Calculated properties

| Crystal | Space group | Case | Method | Remark | Result |
|---|---|---|---|---|---|
| alpha-quartz germania | P3₁21 | - | harmonic phonons in HSE06 (as a correction to r2SCAN's) | - | ⟨ωph⟩ (HSE06) 432 1/cm; HSE06 zero-point energy 80.4 meV atom⁻¹; wavenumber of the softest cell-doubling phonon with the HSE06 hybrid functional (negative when imaginary) 47 1/cm; highest phonon wavenumber from the HSE06 hybrid functional 982 1/cm; rms vibrational amplitude of germanium along a single axis at 0 K with the HSE06 hybrid functional 0.0381 Å; average force constant of germanium (HSE06) 618 N/m |
| (112̄2) YbGa₂N₂ surface | P6₃/mmc | - | r2SCAN | - | work function 3.6 eV |
| SnSi | P6₃mc | - | r2SCAN with the gap of HSE06, with independent particles | - | film extinction coefficient at 365 nm 2.83; 365 nm refractive index (RI) of the film 5.10 |
| orthorhombic barium orthosilicate | Pnma | temperature: 300 | HSE06 | - | κph at 300 K along the most thermally conductive direction, from the BTE at the HSE06 level 1.01 W/m-K; Tr(κL)/3 of the isotope-pure crystal at 300 K from the phonon Boltzmann equation with HSE06 0.90 W/m-K; 4-phonon scattering normalised by total scattering for heat-transporting modes at 300 K (phonon Boltzmann equation, HSE06 hybrid DFT) 24.5 %; Λ at κ_cum/κL = 0.5 (HSE06 phonon BTE, 300 K) 2.6 nm; lattice contribution to the a-axis thermal conductivity at 300 K (HSE06 + BTE) 1.01 W/m-K; κph,b (300 K, HSE06 BTE) 0.91 W/m-K |
| (110) Nd₇Mn₉O₂₈ surface | Pm | - | r2SCAN | may be polar | surface energy 1.1 J/m2 |
| TiSnCl6 | R-3 | - | r2SCAN | - | r2SCAN-calculated ε_inf 6.34 |
| Hf3Be2C4 | Pnnm | - | r2SCAN | - | atomic volume 11 Å^3/atom |
| MgZr2H6 | R-3m | spin-orbit: if heavy | r2SCAN | - | electrical resistivity due to phonon scattering at 300 K in the direction of highest conductivity (r²SCAN plus any spin-orbit coupling correction) 9.87 micro-ohm cm; ρ_max/ρ_min over directions (r2SCAN, SOC-corrected where applicable) 19.79; phonon-limited resistivity at 77 K from the Ziman formula (r2SCAN, including any spin-orbit correction) 1.61 micro-ohm cm; phonon-limited TCR at 300 K (r2SCAN, including any SOC correction) 0.430 % per K; r2SCAN Drude scattering time τ of electrons at 300 K, including any SOC correction 20.5 fs; plasma frequency (r2SCAN, with any SOC correction) 4.07 eV |
| Sb₈O₈BrCl₃F₄ | Pm | - | r2SCAN+rVV10 | - | calculated density 4.40 g/cc; decomposition energy (negative if stable) 49 meV atom⁻¹; cohesive energy of the solid 3.82 eV/atom |
| Ag₂B₄O₇ | Fdd2 | - | HSE06 | - | atomic volume 11 Å^3/atom |
| Sr₄As₂O | I4/mmm | - | r2SCAN+rVV10 | - | atomic volume 27 Å^3/atom |
| CsHfZr₃As₂Te₄ | Pm | - | r2SCAN | - | plasma frequency along the a axis 3.68 eV; unscreened plasma frequency along b 3.43 eV; ħω_p,c 0.33 eV; plasma frequency anisotropy ωp,mid/ωp,min 10.5 |